First-principles data

CCO(ads) → C2(ads) + O(ads) on Ru(0001) at an O precoverage of 13.8 nm⁻², 1.02 nm² of surface per periodic cell
functional: harmonic transition-state theory on RPBE//rev-vdW-DF2
log10(k1/s⁻¹), forward step, T = 200 °C: -38.9
log10(k1/s⁻¹), forward step, T = 300 °C: -30.0
log10(k1/s⁻¹), forward step, T = 400 °C: -23.8
log10 of the backward rate constant in site⁻¹ s⁻¹ at 300 °C and unit coverages: 7.2